* a 3-atom Pt cluster on bare θ-TaN(0001), ending in Ta, lowest form found, unreacted with the surface: RPBE (remark: the same calculation in r2SCAN+rVV10 missed its lab check) binding energy per atom against isolated adatoms (positive if bound) -0.11 eV, energy to detach one atom as an isolated adatom -0.09 eV, energy per atom relative to the bulk metal -1.56 eV, binding energy per atom against free atoms (positive if bound) 6.38 eV
* a 6-atom In cluster on α-cristobalite SiO2(101) with 4.9 single silanols per nm², lowest form found, unreacted with the surface: rev-vdW-DF2 (remark: the same calculation in r2SCAN+rVV10 missed its lab check) binding energy per atom against isolated adatoms (positive if bound) 1.02 eV, energy to detach one atom as an isolated adatom 1.62 eV, binding energy per atom against free atoms (positive if bound) 1.63 eV, energy to split into adsorbed clusters of 3 and 3 atoms 2.68 eV
* Ag_2 supported on hydroxylated α-Al₂O₃ (0001) with 15.3 bridging OH/nm², best structure from the search, no reaction with the substrate: DFT-PBEsol (remark: the same calculation in r2SCAN+rVV10 missed its lab check) binding energy per atom against isolated adatoms (positive if bound) 0.96 eV, energy to detach one atom as an isolated adatom 1.92 eV, energy per atom relative to the bulk metal 1.68 eV, binding energy per atom against free atoms (positive if bound) 1.41 eV
* supported W_4 cluster on bare TiN(111), Ti-terminated, best structure from the search, no reaction with the substrate: r²SCAN+rVV10 (remark: this method missed its lab check; the program warned about an electronic state; the slab's magnetism may be an artefact) binding energy per atom against isolated adatoms (positive if bound) 1.29 eV, energy to detach one atom as an isolated adatom 1.95 eV, energy per atom relative to the bulk metal 1.66 eV, binding energy per atom against free atoms (positive if bound) 6.69 eV, energy to split into adsorbed clusters of 2 and 2 atoms 1.90 eV
* Ag_2 cluster on Si(100)-(2×1) with H on both dimer atoms, one apiece, best structure from the search, no reaction with the substrate: DFT-PBEsol (remark: the same calculation in r2SCAN+rVV10 missed its lab check) binding energy per atom against isolated adatoms (positive if bound) 0.25 eV, energy to detach one atom as an isolated adatom 0.50 eV, energy per atom relative to the bulk metal 1.33 eV, binding energy per atom against free atoms (positive if bound) 1.75 eV
* a 4-atom Nb cluster on monolayer MoS2, lowest form found, unreacted with the surface: HSE06+D3(BJ)//r²SCAN+rVV10 (remark: the same calculation in r2SCAN+rVV10 missed its lab check; rests on an intact structure that is metastable against reacting with the surface) binding energy per atom against isolated adatoms (positive if bound) 1.61 eV, binding energy per atom against free atoms (positive if bound) 4.47 eV, energy to split into adsorbed clusters of 2 and 2 atoms 2.94 eV
* silver cluster containing 4 atoms, supported on iridium(111), best structure from the search, no reaction with the substrate: RPBE (remark: the same calculation in r2SCAN+rVV10 missed its lab check) binding energy per atom against isolated adatoms (positive if bound) 0.03 eV, energy to detach one atom as an isolated adatom 0.03 eV, energy per atom relative to the bulk metal -0.06 eV, binding energy per atom against free atoms (positive if bound) 2.07 eV, energy to split into adsorbed clusters of 2 and 2 atoms 0.11 eV
* Al_n cluster (n = 4) adsorbed on a 1T-phase PtSe₂ monolayer, best structure from the search, no reaction with the substrate: HSE06+D3(BJ)//r²SCAN+rVV10 (remark: the same calculation in r2SCAN+rVV10 missed its lab check; rests on an intact structure that is metastable against reacting with the surface; the flat form isn't level) binding energy per atom against isolated adatoms (positive if bound) 0.55 eV, binding energy per atom against free atoms (positive if bound) 2.49 eV, energy to split into adsorbed clusters of 2 and 2 atoms 1.42 eV
* MgO(100)-supported Au_4 cluster (bare support), best structure from the search, no reaction with the substrate: HSE06+D3(BJ)//r²SCAN+rVV10 (remark: the same calculation in r2SCAN+rVV10 missed its lab check) binding energy per atom against isolated adatoms (positive if bound) 1.08 eV, binding energy per atom against free atoms (positive if bound) 2.23 eV, energy to split into adsorbed clusters of 2 and 2 atoms 0.75 eV
* Mo_5 adsorbed on a 2D h-BN monolayer, best structure from the search, no reaction with the substrate: r²SCAN+rVV10 (remark: this method missed its lab check) binding energy per atom against isolated adatoms (positive if bound) 2.31 eV, energy to detach one atom as an isolated adatom 3.30 eV, energy per atom relative to the bulk metal 3.43 eV, binding energy per atom against free atoms (positive if bound) 2.56 eV, energy to split into adsorbed clusters of 3 and 2 atoms 3.94 eV
* Re_6 cluster on monolayer WSe₂, best structure from the search, no reaction with the substrate: rev-vdW-DF2 (remark: the same calculation in r2SCAN+rVV10 missed its lab check; rests on an intact structure that is metastable against reacting with the surface) binding energy per atom against isolated adatoms (positive if bound) 3.88 eV, energy to detach one atom as an isolated adatom 5.39 eV, energy to split into adsorbed clusters of 4 and 2 atoms 6.46 eV, energy to split into adsorbed clusters of 3 and 3 atoms 6.81 eV
* a 6-atom Ir cluster on bare GaN(10-10), lowest form found, unreacted with the surface: DFT-PBEsol (remark: the same calculation in r2SCAN+rVV10 missed its lab check; a larger cell may hold a lower, longer shape; rests on an intact structure that is metastable against reacting with the surface; a cluster reacted with the surface in this method; the flat form isn't level) binding energy per atom against isolated adatoms (positive if bound) 2.11 eV, energy to detach one atom as an isolated adatom 3.34 eV, energy per atom relative to the bulk metal 2.06 eV, binding energy per atom against free atoms (positive if bound) 6.31 eV, energy to split into adsorbed clusters of 4 and 2 atoms 3.58 eV, energy to split into adsorbed clusters of 3 and 3 atoms 3.03 eV
* ruthenium cluster containing 3 atoms, supported on copper(111), best structure from the search, no reaction with the substrate: DFT-PBEsol (remark: the same calculation in r2SCAN+rVV10 missed its lab check) binding energy per atom against isolated adatoms (positive if bound) 1.45 eV, energy to detach one atom as an isolated adatom 2.25 eV, energy per atom relative to the bulk metal 2.45 eV, binding energy per atom against free atoms (positive if bound) 5.31 eV
* copper cluster containing 5 atoms, supported on titanium(0001), best structure from the search, no reaction with the substrate: RPBE (remark: the same calculation in r2SCAN+rVV10 missed its lab check; a larger cell may hold a lower, longer shape; the slab's magnetism may be an artefact) binding energy per atom against isolated adatoms (positive if bound) 0.18 eV, energy to detach one atom as an isolated adatom 0.20 eV, energy per atom relative to the bulk metal -0.18 eV, binding energy per atom against free atoms (positive if bound) 3.21 eV, energy to split into adsorbed clusters of 3 and 2 atoms 0.23 eV
* a 3-atom Ir cluster on Ag(111), lowest form found, unreacted with the surface: DFT-PBEsol (remark: the same calculation in r2SCAN+rVV10 missed its lab check) binding energy per atom against isolated adatoms (positive if bound) 1.57 eV, energy to detach one atom as an isolated adatom 2.52 eV, energy per atom relative to the bulk metal 2.94 eV, binding energy per atom against free atoms (positive if bound) 5.43 eV
* Pd_2 cluster on Ru(0001) with a 1/4 ML (2×2) O overlayer in hcp hollow sites, best structure from the search, no reaction with the substrate: DFT-PBEsol (remark: the same calculation in r2SCAN+rVV10 missed its lab check) binding energy per atom against isolated adatoms (positive if bound) 0.06 eV, energy to detach one atom as an isolated adatom 0.12 eV, energy per atom relative to the bulk metal 0.71 eV, binding energy per atom against free atoms (positive if bound) 3.73 eV
* TaC(100)-supported Co_5 cluster (bare support), best structure from the search, no reaction with the substrate: RPBE (remark: the same calculation in r2SCAN+rVV10 missed its lab check; a larger cell may hold a lower, longer shape) binding energy per atom against isolated adatoms (positive if bound) 0.90 eV, energy to detach one atom as an isolated adatom 1.20 eV, energy per atom relative to the bulk metal 0.79 eV, binding energy per atom against free atoms (positive if bound) 3.56 eV, energy to split into adsorbed clusters of 3 and 2 atoms 1.29 eV
* 3-atom Cu cluster on hydroxylated monoclinic HfO2(-111), with 2.3 terminal OH and 2.3 bridging OH per nm², best structure from the search, no reaction with the substrate: r²SCAN+rVV10 (remark: this method missed its lab check) binding energy per atom against isolated adatoms (positive if bound) 1.06 eV, energy to detach one atom as an isolated adatom 1.01 eV, energy per atom relative to the bulk metal 1.65 eV, binding energy per atom against free atoms (positive if bound) 2.48 eV
* a 6-atom Au cluster on bare β-Si3N4(0001), lowest form found, unreacted with the surface: rev-vdW-DF2 (remark: the same calculation in r2SCAN+rVV10 missed its lab check; the surface is metastable, as it has a lower form) binding energy per atom against isolated adatoms (positive if bound) 0.61 eV, energy to detach one atom as an isolated adatom 0.68 eV, energy per atom relative to the bulk metal 0.28 eV, binding energy per atom against free atoms (positive if bound) 3.09 eV, energy to split into adsorbed clusters of 4 and 2 atoms 0.34 eV, energy to split into adsorbed clusters of 3 and 3 atoms 0.12 eV
* a 6-atom Sb cluster on monolayer WS2, lowest form found, unreacted with the surface: HSE06+D3(BJ)//r²SCAN+rVV10 (remark: the same calculation in r2SCAN+rVV10 missed its lab check) binding energy per atom against isolated adatoms (positive if bound) 2.09 eV, binding energy per atom against free atoms (positive if bound) 2.55 eV, energy to split into adsorbed clusters of 4 and 2 atoms 1.49 eV
* a 6-atom Ru cluster on monolayer 1T-HfS2, lowest form found, unreacted with the surface: HSE06+D3(BJ)//r²SCAN+rVV10 (remark: the same calculation in r2SCAN+rVV10 missed its lab check; a larger cell may hold a lower, longer shape; rests on an intact structure that is metastable against reacting with the surface; the flat form isn't level) binding energy per atom against isolated adatoms (positive if bound) -0.16 eV, binding energy per atom against free atoms (positive if bound) 4.09 eV
* a 5-atom Al cluster on bare tetragonal W2N(001), of the β-Mo2N type, lowest form found, unreacted with the surface: r²SCAN+rVV10 (remark: this method missed its lab check; the program warned about an electronic state; the slab's magnetism may be an artefact; the surface is metastable, as it has a lower form) binding energy per atom against isolated adatoms (positive if bound) 0.08 eV, energy to detach one atom as an isolated adatom 0.11 eV, energy per atom relative to the bulk metal -0.85 eV, binding energy per atom against free atoms (positive if bound) 4.59 eV, energy to split into adsorbed clusters of 3 and 2 atoms 0.33 eV
* iridium cluster containing 4 atoms, supported on tungsten(110), best structure from the search, no reaction with the substrate: r²SCAN+rVV10 (remark: this method missed its lab check) binding energy per atom against isolated adatoms (positive if bound) 0.19 eV, energy to detach one atom as an isolated adatom 0.42 eV, energy per atom relative to the bulk metal -0.38 eV, binding energy per atom against free atoms (positive if bound) 7.95 eV, energy to split into adsorbed clusters of 2 and 2 atoms 0.75 eV
* a 3-atom Au cluster on Mo(110), lowest form found, unreacted with the surface: r²SCAN+rVV10 (remark: this method missed its lab check) binding energy per atom against isolated adatoms (positive if bound) 0.06 eV, energy to detach one atom as an isolated adatom 0.11 eV, energy per atom relative to the bulk metal -0.38 eV, binding energy per atom against free atoms (positive if bound) 4.20 eV